Computed values

We ran r²SCAN on Li replacing Al in B2 AlIr (Pm3̄m, #221) (1-in-16 replacement) and found that its density of states within about 0.4 eV of the Fermi level is 0.108 states/eV per atom.

When a neutral Nb vacancy in TaNbWMo (Cmm2) (36-atom cell) is calculated with r²SCAN, the density of states within about 0.4 eV of the Fermi level is 0.715 states/eV per atom.

We ran r²SCAN+SOC on Rh₃PtRu₈ (C2, #5) (distant dopant pair) and found that its density of states within about 0.4 eV of the Fermi level is 1.001 states/eV per atom.

When Mn₂Pt₃Co₄ (C2/m, #12) is calculated with r²SCAN (remark: doubtful: it relaxed to a cell whose proportions differ from the given one's by over 8%), the density of states within about 0.4 eV of the Fermi level is 0.646 states/eV per atom, the spin polarisation near the Fermi level is -46.88 % and the largest spin moment on one atom is 3.834 μB.